LDA gives Zr₂WMoS₈ (P3m1, no. 156) (at 3 GPa) (remark: doubtful) an electronic DOS in a window of about ±0.4 eV centered on the Fermi energy of 0.176 states/eV per atom.

PBEsol predicts that NbV3O8 (C2/m) has an electronic DOS in a window of about ±0.4 eV centered on the Fermi energy of 0.520 states/eV per atom, a spin polarisation in the vicinity of the Fermi level of 83.43 % and a highest spin moment of any atom of 1.293 μ_B.

PBE gives Pb₂SnHgTe₄ (I4/mmm, no. 139) (remark: doubtful) an electronic DOS in a window of about ±0.4 eV centered on the Fermi energy of 0.274 states/eV per atom.

PBE predicts that Nb₈Al₂C₃N₃ (P3̄m1, no. 164) (ε_[0001] = +2.25%, uniaxial) has an electronic DOS in a window of about ±0.4 eV centered on the Fermi energy of 0.411 states/eV per atom, an E_strain of 5.538 meV per atom and a longitudinal stress in uniaxial tension (+) or compression (−) of 6.145 GPa.

PBE predicts that W₄GaSe₈ (F4̄3m, no. 216) (remark: doubtful) has an electronic DOS in a window of about ±0.4 eV centered on the Fermi energy of 0.383 states/eV per atom.

r2SCAN gives Hf₂ZrNbO₈ (P4̄m2, no. 115) (remark: doubtful: the average over energy may be far from the value at the Fermi level itself, and can even change the other way) an electronic DOS in a window of about ±0.4 eV centered on the Fermi energy of 0.258 states/eV per atom.

PBE gives spinel mercury chromium sulfide (ε_[001] = +0.5%, uniaxial) an electronic DOS in a window of about ±0.4 eV centered on the Fermi energy of 0.049 states/eV per atom, a spin polarisation in the vicinity of the Fermi level of 39.29 % and a highest spin moment of any atom of 3.026 μ_B. As measured, unstrained HgCr2S4 (Fd-3m) has an ordered moment of 2.71 μB (for Cr, 4.2 K).

PBEsol predicts that HfVO4 (I41md) (remark: doubtful: the average over energy may be far from the value at the Fermi level itself, and can even change the other way) has an electronic DOS in a window of about ±0.4 eV centered on the Fermi energy of 0.357 states/eV per atom.